We ran r2SCAN on O-doped Ir Σ5 (310)[001] symmetric tilt grain boundary (fcc) (solute replacing Ir at the GB plane, 0.94 nm² of boundary per solute atom) (remark: this method missed its lab check; the solute relaxes over 1 Å off that site) and found that its segregation energy from a substitutional site in bulk Ir (negative if bound) is -1.08 eV.